Simulation summary

PBEsol + SOC predicts that the hafnium aluminum nitride Hf3AlN in Cmcm, #63 has an intrinsic resistivity at 300 K of 29.0 μΩ-cm.
PBEsol + SOC predicts that BiIn3Te2 in I4/mmm has an intrinsic resistivity at 300 K of 25.0 μΩ-cm.
r²SCAN gives Y2BiSb in R-3m an intrinsic resistivity at 300 K of 26.0 μΩ-cm.
r²SCAN gives intermetallic PdPt2Zn3 in P4/mmm, #123 an intrinsic resistivity at 300 K of 3.5 μΩ-cm.
r²SCAN gives intermetallic Nd2Zn17 in R-3m, #166 an intrinsic resistivity at 300 K of 18.0 μΩ-cm.
PBEsol + SOC predicts that intermetallic WAl5 in P6322, #182 has an intrinsic resistivity at 300 K of 11.0 μΩ-cm.
PBEsol predicts that intermetallic EuAu2Al2 in P4/nmm, #129 has an intrinsic resistivity at 300 K of 29.0 μΩ-cm.
PBEsol + SOC gives Zr5Sn3N in P63/mcm an intrinsic resistivity at 300 K of 69.0 μΩ-cm.
r²SCAN predicts that the zirconium gallium carbide Zr3GaC in Cmcm, #63 has an intrinsic resistivity at 300 K of 41.0 μΩ-cm.
PBEsol + SOC gives the silver tin telluride Ag3SnTe4 in I-42m, #121 an intrinsic resistivity at 300 K of 62.0 μΩ-cm.
PBEsol + SOC predicts that CaLaSn2 in Amm2 has an intrinsic resistivity at 300 K of 72.0 μΩ-cm.
r²SCAN predicts that L21-Ni2TiAl has an intrinsic resistivity at 300 K of 42.0 μΩ-cm.
r²SCAN predicts that PdPt2Sn4 in R-3m has an intrinsic resistivity at 300 K of 12.0 μΩ-cm.
r²SCAN gives intermetallic FeAl6 in Cmcm, #63 an intrinsic resistivity at 300 K of 41.0 μΩ-cm.
PBEsol + SOC gives Ti3SnC2 MAX phase in P63/mmc, #194 an intrinsic resistivity at 300 K of 14.0 μΩ-cm.
r²SCAN gives BiCu3Se4 in I-42m an intrinsic resistivity at 300 K of 67.0 μΩ-cm.
r²SCAN gives LaYZn2Ge2 in P63/mmc an intrinsic resistivity at 300 K of 36.0 μΩ-cm.
PBEsol gives EuIrSn2 in Cmcm an intrinsic resistivity at 300 K of 33.0 μΩ-cm.
r²SCAN gives Sc2BC2 in I4/mmm, #139 an intrinsic resistivity at 300 K of 20.0 μΩ-cm.
r²SCAN gives cubic Laves phase YRh2 an intrinsic resistivity at 300 K of 25.0 μΩ-cm.
r²SCAN predicts that the magnesium titanium rhodium boride Mg2TiRh5B2 in P4/mbm, #127 has an intrinsic resistivity at 300 K of 15.0 μΩ-cm.
r²SCAN gives Mo5B2P in I4/mcm, #140 an intrinsic resistivity at 300 K of 49.0 μΩ-cm.
r²SCAN gives Y2ScRuGa3Ge2 in Amm2 an intrinsic resistivity at 300 K of 72.0 μΩ-cm.
r²SCAN gives intermetallic Nb3Au2 in I4/mmm, #139 an intrinsic resistivity at 300 K of 29.0 μΩ-cm.
PBEsol + SOC gives Ni3Sn4 in C2/m an intrinsic resistivity at 300 K of 13.0 μΩ-cm. In the lab, it shows a resistivity of 28.5 μΩ cm (293 K).
r²SCAN predicts that the lithium niobium oxide LiNb2O5 in Cmcm, #63 has an intrinsic resistivity at 300 K of 76.0 μΩ-cm.
r²SCAN predicts that antiperovskite La3InN in Pm-3m, #221 has an intrinsic resistivity at 300 K of 40.0 μΩ-cm.
PBEsol + SOC predicts that Ta8W in I4/mmm has an intrinsic resistivity at 300 K of 16.0 μΩ-cm.
r²SCAN gives the yttrium silicide Y8Si11 in Imm2, #44 an intrinsic resistivity at 300 K of 57.0 μΩ-cm.
r²SCAN gives intermetallic PdPtAuIn in Pmmm, #47 an intrinsic resistivity at 300 K of 11.0 μΩ-cm.
r²SCAN predicts that CuAu-type MgIn has an intrinsic resistivity at 300 K of 5.4 μΩ-cm.
r²SCAN predicts that the calcium palladium phosphide CaPd2P2 in I4/mmm, #139 has an intrinsic resistivity at 300 K of 20.0 μΩ-cm.